compound	space group	case	functional	remark	result
an extra Tl atom in hydrogenated amorphous silicon carbonitride (SiCN:H) with 39% H	-	charge 0, mean over cells' lowest sites	PBEsol on r2SCAN geometries	not checked against measurements; the glass is a bond-switching model	E$_{sol}$ (ref. bulk Tl) 1.65 eV; formation energy with μ_Tl set to the energy of an isolated Tl atom -0.73 eV
interstitial Ga in amorphous SiO$_{2}$	-	charge state q = 0, lowest-energy site per supercell, averaged over supercells	PBEsol on r2SCAN geometries	not checked against measurements; a learned potential made the glass	E$_{sol}$ (ref. bulk Ga) 2.66 eV; formation energy with μ_Ga set to the energy of an isolated Ga atom -0.40 eV
phosphorus-doped oxide (PSG) with 1 P per 8 Si (Si$_{32}$P$_{4}$O$_{74}$ cell)	-	one CO2 molecule, lowest-energy site in one cell, centered 2.98 Å from the nearest atom of the pristine glass, shortest contact C–O 2.97 Å	PBE0-D3(BJ) on r2SCAN+rVV10 geometries	not checked against measurements; the glass is a bond-switching model	E(host + dissolved gas) − E(host) − E(free gas) -0.46 eV
TaSi$_{2}$	P6$_{2}$22	Mg$_\text{Si}$ defect	r2SCAN meta-GGA	not checked against measurements	solution energy of Mg relative to bulk Mg and bulk Si 1.25 eV
a-SiN:H with 20 at.% H (Si$_{44}$N$_{62}$H$_{26}$ model)	-	one N2 molecule, lowest-energy site in one cell, centered 2.1 Å from the nearest atom of the pristine glass, shortest contact N–H 1.99 Å	r2SCAN+rVV10	not checked against measurements; the glass is a bond-switching model; for the intact gas, which may also react with the glass	E(host + dissolved gas) − E(host) − E(free gas) 0.30 eV; ΔZPE of dissolution 0.05 eV
extra Al atom in low-density amorphous SiO$_{2}$	-	defect charge +2, E$_{F}$ at mid-gap, mean over cells (lowest-energy site in each)	DD-PBE0 on r2SCAN geometries	not checked against measurements; the glass is a bond-switching model; charge or spin leaves the guest in some cells	formation energy with μ_Al set to the energy of an isolated Al atom -1.91 eV
Mo$_{2}$N	I4$_{1}$/amd	W$_\text{Mo}$ defect	RPBE on r2SCAN geometries	not checked against measurements; the host's order may not be its lowest; the perfect host can distort, which makes this less sure; the ideal crystal is unstable in this method; may not be converged with the cell's size	solution energy of W relative to bulk W and bulk Mo -0.15 eV
amorphous-phase Si$_{2}$N$_{2}$O	-	one N2 molecule, lowest-energy site in one cell, centered 2.38 Å from the nearest atom of the pristine glass, shortest contact N–O 2.51 Å	r2SCAN+rVV10	not checked against measurements; a learned potential made the glass; for the intact gas, which may also react with the glass	E(host + dissolved gas) − E(host) − E(free gas) 0.75 eV; ΔZPE of dissolution 0.06 eV
W$_{2}$C	P$\bar{3}$1m	Ru$_\text{W}$ defect	PBEsol on r2SCAN geometries	not checked against measurements	solution energy of Ru relative to bulk Ru and bulk W 0.68 eV
an extra Sb atom in organosilicate glass (SiCOH) with two methyl groups to three Si	-	charge -1, Fermi level at mid-gap, mean over cells' lowest sites	HSE06 on r2SCAN geometries	not checked against measurements; the glass is a bond-switching model	formation energy with μ_Sb set to the energy of an isolated Sb atom 1.59 eV
interstitial Cu in amorphous TiO$_{2}$	-	defect charge +1, E$_{F}$ at mid-gap, mean over cells (lowest-energy site in each)	HSE06 on r2SCAN geometries	not checked against measurements; a learned potential made the glass	formation energy with μ_Cu set to the energy of an isolated Cu atom -3.66 eV
Ta$_{2}$N	P$\bar{3}$1m	Ni$_\text{N}$ defect, most favorable crystallographically distinct site	PBEsol on r2SCAN geometries	not checked against measurements	defect formation energy of dissolved Ni, chemical potentials set by bulk Ni and N$_{2}$ 5.64 eV
NiSi	Pnma	Ga$_\text{i}$ defect	r2SCAN meta-GGA	not checked against measurements; it pushes an atom of Ni off its site	dissolution energy of Ga, referenced to bulk Ga 2.73 eV
amorphous organosilica (SiCOH) with a quarter of its siloxane linkages replaced by Si-CH$_{2}$-Si (represented by Si$_{32}$C$_{16}$O$_{48}$H$_{32}$)	-	one He atom, lowest-energy site in one cell, centered 2.93 Å from the nearest atom of the pristine glass, shortest contact He–H 2.93 Å	rev-vdW-DF2 on r2SCAN+rVV10 geometries	not checked against measurements; the glass is a bond-switching model	E(host + dissolved gas) − E(host) − E(free gas) -0.05 eV
interstitial Tl in amorphous SiO$_{2}$	-	charge state q = 0, lowest-energy site per supercell, averaged over supercells	r2SCAN+rVV10 on r2SCAN geometries	not checked against measurements; a learned potential made the glass	E$_{sol}$ (ref. bulk Tl) 1.66 eV; formation energy with μ_Tl set to the energy of an isolated Tl atom -0.69 eV
low-density amorphous SiO$_{2}$	-	one Xe atom, lowest-energy site in one cell, centered 3.72 Å from the nearest atom of the pristine glass, shortest contact Xe–O 3.74 Å	r2SCAN on r2SCAN+rVV10 geometries	not checked against measurements; the glass is a bond-switching model	E(host + dissolved gas) − E(host) − E(free gas) -0.10 eV